With DFT (PBEsol), we obtain for Mg4CdHgSn2Se8 [Pm] a theoretical smallest direct gap of 1.242 eV.
Calculations on N4PScZn2 [No. 82] (with the lattice vectors of Zn2GaPN4) with HSE06 hybrid DFT yield a theoretical smallest direct gap of 4.423 eV.
With r2SCAN meta-GGA, we obtain for Ag2ZnSiSe2Te2 [C2] (+2% uniaxial strain along [100], other dimensions held) a theoretical smallest direct gap of 0.650 eV.
With BLYP, we obtain for As2B5PSb2 [No. 44] a theoretical smallest direct gap of 0.701 eV.
Calculations on C5H5NTe3 [No. 2] with LAK yield a theoretical smallest direct gap of 0.655 eV.
Calculations on F6SbTl [No. 148] with DD-RSH-CAM yield a theoretical smallest direct gap of 8.443 eV.
Calculations on NbO7Y3 [No. 63] (biaxially strained by +1.6% in the (001) plane) with GW (G0W0@r2SCAN) yield a theoretical smallest direct gap of 4.951 eV.
With CAM-B3LYP, we obtain for Zn3SiSe2F6 [P-3m1] a theoretical smallest direct gap of 7.011 eV.
Calculations on S6SnW2 [No. 156] with HSE06+D3(BJ) (remark: doubtful) yield a theoretical smallest direct gap of 2.084 eV.
Calculations on C4H4O2 [No. 4] (biaxially strained by +2% in the (001) plane) with evGW@r2SCAN yield a theoretical smallest direct gap of 8.049 eV.
With HSE06+D3, we obtain for C10H8Br2F2Sb2Pt [P-1] (+1% biaxial strain in the (100) plane) a theoretical smallest direct gap of 0.949 eV, an energy relative to the unstrained cell of 0.064 meV/atom and a mean in-plane stress, positive in tension of 0.237 GPa.
Calculations on BaSrZr2As4O16 [C2/m] with HSE06 hybrid DFT yield a theoretical smallest direct gap of 5.520 eV.